Computed values

With r2SCAN meta-GGA, we obtain for Y3Co4 (C2/m) an incompressibility of 72 GPa.
Calculations on MgGaVO4 (P4122) with r2SCAN+U yield an incompressibility of 193 GPa.
With GGA-PBEsol, we obtain for LiBa2Ag3Bi4 (P-4m2) an incompressibility of 48 GPa.
With r2SCAN meta-GGA, we obtain for Mg2SnSiN4 (I-4) an incompressibility of 158 GPa.
Calculations on NiAs-type TiSb (P63/mmc) with r2SCAN+rVV10 yield an incompressibility of 98 GPa.
With r2SCAN meta-GGA, we obtain for La4Mg3Co2 (P2/m) an incompressibility of 36 GPa.
With r2SCAN meta-GGA, we obtain for Cd6GeO8 (Fm-3m) an incompressibility of 141 GPa.
With r2SCAN+U, we obtain for orthorhombic perovskite CaCrO3 an incompressibility of 194 GPa. Experiment gives it a bulk modulus of 189 GPa (perovskite, 298 K, high-pressure x-ray diffraction).
With r2SCAN+rVV10, we obtain for Bi2InSe4 (R-3m) an incompressibility of 36 GPa.
Calculations on NiTi6N4 (Cmcm) with r2SCAN meta-GGA yield an incompressibility of 237 GPa.
With r2SCAN meta-GGA, we obtain for Ca3PdSi3 (Cmcm) an incompressibility of 69 GPa.
Calculations on TiMn (Pm-3m) (without spin polarization) with r2SCAN meta-GGA yield an incompressibility of 193 GPa.
With r2SCAN meta-GGA, we obtain for Pb2WO5 (C2/m) an incompressibility of 35 GPa.
With r2SCAN meta-GGA, we obtain for MgTi3Co4 (R-3m) an incompressibility of 145 GPa.
Calculations on Nb6AlC4 (Cmcm) with r2SCAN meta-GGA yield an incompressibility of 233 GPa.
With r2SCAN meta-GGA, we obtain for ringwoodite (magnesium orthosilicate) an incompressibility of 192 GPa. Measurements on it find a bulk modulus of 166 GPa (ringwoodite, adiabatic, hydrous with 2.30 wt% H2O, Brillouin).
Calculations on Zr3Al2N (P4_132) with r2SCAN meta-GGA yield an incompressibility of 149 GPa.
Calculations on RbK2Ag3As2 (R-3m) with r2SCAN+rVV10 yield an incompressibility of 29 GPa.
Calculations on gadolinium disulfide (P2_1/c) with r2SCAN+rVV10 yield an incompressibility of 87 GPa.
With r2SCAN meta-GGA, we obtain for ZnGa2SiAs4 (I-4) an incompressibility of 75 GPa.
Calculations on Cu2CdIn2Se5 (Cm) with r2SCAN meta-GGA yield an incompressibility of 59 GPa.
Calculations on Fe2Be (I4/mcm) with r2SCAN meta-GGA yield an incompressibility of 154 GPa.
With r2SCAN meta-GGA, we obtain for ScAl2CON (R-3m) an incompressibility of 192 GPa.
Calculations on alpha-molybdenum disilicide with r2SCAN+rVV10 yield an incompressibility of 223 GPa. Experimentally, MoSi2 (I4/mmm) has a bulk modulus of 191.8 GPa (tetragonal, about 95% dense, 5.991 g/cc).